DFT results

## non-crystalline In-Ga oxide of metal composition In:Ga = 1:5, Ga atom (bonded to 4 O; 3.83 Å from the defect) at interstitial H (charge -1; as a hydroxyl; nearest metals Ga at 2.4 Å, In at 2.6 Å, Ga at 2.7 Å, Ga at 2.9 Å and Ga at 2.9 Å)
r²SCAN results
remark: not checked against measurements; a learned potential made the glass; metals trap two of the electrons, and in HSE06 such forms are almost never as stable as charge +1; without the cell's charged background, about 0.2 eV higher per unit of positive charge; with the core hole its sign may differ
initial-state Ga 1s core-level shift (CLS) from the mean Ga binding energy in the defect-free film: -0.19 eV
initial-state Ga 1s core-level shift (CLS) from the same atom's binding energy in the pristine structure: 0.04 eV

## amorphous Ga-Zn oxide (Ga:Zn = 5:1), Ga atom (bonded to 5 O; to 6 O without the defect; 2.44 Å from the defect) at an O vacancy with one H 4.0 Å away (charge +1; as H on metal; the missing O was bonded to 3 Ga; the metals nearest to the vacant site are Ga at 1.7 Å, Ga at 2.1 Å, Ga at 2.4 Å, Ga at 3.0 Å and Ga at 3.4 Å)
r²SCAN results
remark: not checked against measurements; a learned potential made the glass; includes a lasting rearrangement of the glass; without the cell's charged background, about 0.2 eV higher per unit of positive charge; with the core hole its sign may differ
initial-state Ga 1s core-level shift (CLS) from the mean Ga binding energy in the defect-free film: -0.36 eV
initial-state Ga 1s core-level shift (CLS) from the same atom's binding energy in the pristine structure: 0.23 eV

## glassy Ga2O3, Ga atom (bonded to 4 O; 3.55 Å from the defect) at interstitial H (charge -1; as H on metal; nearest metals Ga at 1.6 Å, Ga at 2.0 Å, Ga at 3.1 Å, Ga at 3.6 Å and Ga at 3.6 Å)
r²SCAN results
remark: not checked against measurements; a learned potential made the glass; usually not the lowest form at this charge; without the cell's charged background, about 0.2 eV higher per unit of positive charge; with the core hole its sign may differ
initial-state Ga 1s core-level shift (CLS) from the mean Ga binding energy in the defect-free film: -0.07 eV
initial-state Ga 1s core-level shift (CLS) from the same atom's binding energy in the pristine structure: -0.50 eV